{"formula": "Tb2CoGe2", "sg": "C2/m", "xc": "DFT (r2SCAN)", "ρ × λ (worst axis) [×10⁻¹⁶ Ω m²]": 42.3}
{"formula": "K8PbTe6", "sg": "I-42m", "xc": "r2SCAN+rVV10", "ρ × λ (worst axis) [×10⁻¹⁶ Ω m²]": 175}
{"formula": "Ti6TaPt5", "sg": "P2/m", "xc": "DFT (r2SCAN)", "ρ × λ (worst axis) [×10⁻¹⁶ Ω m²]": 33.3}
{"formula": "BaLa3Al2", "sg": "Pmc2_1", "xc": "DFT (r2SCAN)", "ρ × λ (worst axis) [×10⁻¹⁶ Ω m²]": 47.6}